First-principles data

| Formula | Space group | System | Functional | Result |
|---|---|---|---|---|
| Ta2Co3Sn(10-10) | P63/mmc | slab thickness = 12.9 Å | r2SCAN meta-GGA | surface energy per unit area 2.93 J/m2 |
| VTaC2 | P4mm | - | r2SCAN meta-GGA | lattice parameter along the a axis 3.064 Å; lattice parameter c 13.02 Å |